Computed values

Compound, System, Functional, Remark, Solution energy relative to bixbyite Y2O3 and monoclinic HfO2 [eV per Y], Change in E_vac(dopant side) − E_vac(far side) due to doping [eV]
a free-standing (111) film of 6 cation layers cut from monoclinic (P21/c) HfO2, "bare, doped with 2 Y for Hf and 1 O vacancy per 49 Å² cell, dopants in the second cation layer", r²SCAN+rVV10, not checked against measurements, 0.186, -0.83